Simulation summary

compound & space group & system & method & remark & formation energy [eV] \\
\hline
CrMoN$_2$ & P3m1 & V$_{N}^{0}$ center (site 1 of 4), 32-atom cell, from the pure elements & GGA-PBE & doubtful: it includes the strain energy of another functional's geometry & 0.93 \\
Ti$_4$HgPbC$_2$ & P-6m2 & Hg$_{Pb}^{0}$ center, 32-atom cell, from the pure elements & GGA-PBE & doubtful: it includes the strain energy of another functional's geometry & -0.46 \\
AuAlO$_2$ & R-3m & V$_{Au}^{0}$ center, 28-atom cell, from the pure elements & PET-OMat-S (machine-learned potential) & - & -0.12 \\
Mg4Se3Te & P3m1 & neutral Te vacancy, 32-atom cell, from the pure elements & GGA-PBEsol & - & 2.89 \\
Li$_2$AgCl$_3$ & Immm & F$_{i}^{0}$ center, 30-atom cell, from the pure elements & GGA-PBEsol & - & -1.29 \\
Ta4As3P & C2 & neutral Ta vacancy (site 2 of 3), 32-atom cell, from the pure elements & GGA-PBE & - & 3.10 \\
LiPd$_2$Sn & Fm-3m & V$_{Pd}^{0}$ center, 32-atom cell, from the pure elements & r²SCAN & - & 0.85 \\
PtCuSn$_2$ & P-6m2 & V$_{Sn}^{0}$ center (next to 6 Pt), 32-atom cell, from the pure elements & SevenNet-0 (machine-learned potential) & - & 2.07 \\
Hf2TiVO8 & P2/m & neutral V-on-Hf antisite, 24-atom cell, from the pure elements & GGA-PBEsol & doubtful & 3.32 \\
Al4Se3S & P3m1 & neutral Se vacancy (site 1 of 3), 32-atom cell, from the pure elements & SevenNet-l3i5 (machine-learned potential) & doubtful: it includes the strain energy of another functional's geometry & 2.92 \\
MnSeO$_4$ & Cmcm & Mn$_{Se}^{0}$ center, 36-atom cell, from the pure elements & r²SCAN+rVV10 & not the ground state; doubtful: it includes the strain energy of another functional's geometry & -2.86 \\
Mo2SSe3 & P3m1 & neutral Se-on-S antisite, 24-atom cell, from the pure elements & LDA & doubtful: it includes the strain energy of another functional's geometry & 0.58 \\
Sc3Al2N5 & R-3m & neutral Sc vacancy (site 2 of 2), 40-atom cell, from the pure elements & AM05 & doubtful: it includes the strain energy of another functional's geometry & 9.51 \\
ceria (CeO$_2$) & Fm-3m & V$_{O}^{0}$ center, 24-atom cell, Ce-rich & SevenNet-l3i5 (machine-learned potential) & - & -1.98 \\
Zn2SSe & P-4m2 & neutral Se vacancy, under -1% of biaxial strain in the (001) plane, 32-atom cell, from the pure elements & GGA-PBE & - & 3.26 \\
Cd2TeSe & P-4m2 & neutral Te vacancy, 32-atom cell, from the pure elements & PBE+D3 & - & 2.49 \\